Calculated properties

SiBr3I/NbSi2(10-12) (Si-terminated) by rev-vdW-DF2 (remark: this method missed its lab check on binding energies) => harmonic Gibbs free energy of adsorption at 10 Pa and 200 °C 0.63 eV, harmonic Gibbs free energy of adsorption at 10 Pa and 300 °C 0.90 eV, harmonic Gibbs free energy of adsorption at 10 Pa and 400 °C 1.15 eV
adsorbed AlH3(N(CH3)3) on Ru(0001) by rev-vdW-DF2 (remark: this method missed its lab check on binding energies) => harmonic Gibbs free energy of adsorption at 10 Pa and 200 °C -2.81 eV, harmonic Gibbs free energy of adsorption at 10 Pa and 300 °C -2.55 eV, harmonic Gibbs free energy of adsorption at 10 Pa and 400 °C -2.28 eV
Mo(321) slab with adsorbed atomic Cl by optB88-vdW//rev-vdW-DF2 (remark: the same calculation in rev-vdW-DF2 missed its lab check on binding energies) => harmonic Gibbs free energy of adsorption at 10 Pa and 200 °C -3.68 eV, harmonic Gibbs free energy of adsorption at 10 Pa and 300 °C -3.47 eV, harmonic Gibbs free energy of adsorption at 10 Pa and 400 °C -3.27 eV
CH3CH(CH3)NCHCHNH(ads) on NiSi(111) with Ni/Si termination by optB88-vdW//rev-vdW-DF2 (remark: the same calculation in rev-vdW-DF2 missed its lab check on binding energies; the surface itself rearranges) => harmonic Gibbs free energy of adsorption at 10 Pa and 200 °C -1.96 eV, harmonic Gibbs free energy of adsorption at 10 Pa and 300 °C -1.63 eV, harmonic Gibbs free energy of adsorption at 10 Pa and 400 °C -1.30 eV
surface-bound Al(CH3)ClI on aluminum-terminated θ-CuAl2(001) by RPBE//rev-vdW-DF2 (remark: the same calculation in rev-vdW-DF2 missed its lab check on binding energies) => harmonic Gibbs free energy of adsorption at 10 Pa and 200 °C 0.32 eV, harmonic Gibbs free energy of adsorption at 10 Pa and 300 °C 0.59 eV, harmonic Gibbs free energy of adsorption at 10 Pa and 400 °C 0.86 eV
Rh(C2H4)2Cp adsorbed on Si-terminated MnP-type RhSi(011) (axes b < a < c) by rev-vdW-DF2 (remark: this method missed its lab check on binding energies) => harmonic Gibbs free energy of adsorption at 10 Pa and 200 °C 0.46 eV, harmonic Gibbs free energy of adsorption at 10 Pa and 300 °C 0.74 eV, harmonic Gibbs free energy of adsorption at 10 Pa and 400 °C 1.02 eV
CH4/MoSi2(10-11) (hexagonal phase, Si termination) by optB88-vdW//rev-vdW-DF2 (remark: the same calculation in rev-vdW-DF2 missed its lab check on binding energies) => harmonic Gibbs free energy of adsorption at 10 Pa and 200 °C 0.61 eV, harmonic Gibbs free energy of adsorption at 10 Pa and 300 °C 0.76 eV, harmonic Gibbs free energy of adsorption at 10 Pa and 400 °C 0.91 eV
cyclo-CH(CH3)CH2CH2CH2CH2 adsorbed on Ir(111) by rev-vdW-DF2 (remark: this method missed its lab check on binding energies) => harmonic Gibbs free energy of adsorption at 10 Pa and 200 °C 0.41 eV, harmonic Gibbs free energy of adsorption at 10 Pa and 300 °C 0.67 eV, harmonic Gibbs free energy of adsorption at 10 Pa and 400 °C 0.92 eV
cyclo-CH2CH2CH2CH2CH2 adsorbed on Rh(211) by rev-vdW-DF2 (remark: this method missed its lab check on binding energies) => harmonic Gibbs free energy of adsorption at 10 Pa and 200 °C 0.46 eV, harmonic Gibbs free energy of adsorption at 10 Pa and 300 °C 0.70 eV, harmonic Gibbs free energy of adsorption at 10 Pa and 400 °C 0.94 eV
atomic I adsorbed on Si/Ti-terminated C54-TiSi2(131) (axes a < b < c) by RPBE//rev-vdW-DF2 (remark: the same calculation in rev-vdW-DF2 missed its lab check on binding energies) => harmonic Gibbs free energy of adsorption at 10 Pa and 200 °C -1.71 eV, harmonic Gibbs free energy of adsorption at 10 Pa and 300 °C -1.50 eV, harmonic Gibbs free energy of adsorption at 10 Pa and 400 °C -1.30 eV
AlH(N(CH3)2)2/CoAl(110) (Al/Co-terminated) by RPBE//rev-vdW-DF2 (remark: the same calculation in rev-vdW-DF2 missed its lab check on binding energies; some starts fell apart, so it may be short-lived) => harmonic Gibbs free energy of adsorption at 10 Pa and 200 °C -0.30 eV, harmonic Gibbs free energy of adsorption at 10 Pa and 300 °C 0.01 eV, harmonic Gibbs free energy of adsorption at 10 Pa and 400 °C 0.31 eV
adsorbed SiH3N(CH3)2 on the Ru/Si-terminated (110) surface of CsCl-type RuSi by RPBE//rev-vdW-DF2 (remark: the same calculation in rev-vdW-DF2 missed its lab check on binding energies) => harmonic Gibbs free energy of adsorption at 10 Pa and 200 °C 0.56 eV, harmonic Gibbs free energy of adsorption at 10 Pa and 300 °C 0.86 eV, harmonic Gibbs free energy of adsorption at 10 Pa and 400 °C 1.15 eV
AlHI2(ads) on Al3Sc(111) with Al/Sc termination by r2SCAN+rVV10//rev-vdW-DF2 (remark: the same calculation in rev-vdW-DF2 missed its lab check on binding energies; some starts fell apart, so it may be short-lived) => harmonic Gibbs free energy of adsorption at 10 Pa and 200 °C -0.99 eV, harmonic Gibbs free energy of adsorption at 10 Pa and 300 °C -0.73 eV, harmonic Gibbs free energy of adsorption at 10 Pa and 400 °C -0.48 eV
Cu(111) with adsorbed BCl3 by optB88-vdW//rev-vdW-DF2 (remark: the same calculation in rev-vdW-DF2 missed its lab check on binding energies) => harmonic Gibbs free energy of adsorption at 10 Pa and 200 °C 0.78 eV, harmonic Gibbs free energy of adsorption at 10 Pa and 300 °C 1.01 eV, harmonic Gibbs free energy of adsorption at 10 Pa and 400 °C 1.24 eV
CH3I adsorbed at the Al-terminated γ-TiAl(110) surface by optB88-vdW//rev-vdW-DF2 (remark: the same calculation in rev-vdW-DF2 missed its lab check on binding energies) => harmonic Gibbs free energy of adsorption at 10 Pa and 200 °C 0.62 eV, harmonic Gibbs free energy of adsorption at 10 Pa and 300 °C 0.84 eV, harmonic Gibbs free energy of adsorption at 10 Pa and 400 °C 1.05 eV